Calculated properties

When gaseous ReBr4 (name: rhenium tetrabromide) is calculated with ωB97X-D3(BJ), the distance from the rhenium centre to a ligand bromine atom is 2.365 Å, the narrowest Br–Re–Br angle is 94 ° and the largest Br–Re–Br bond angle is 118 °.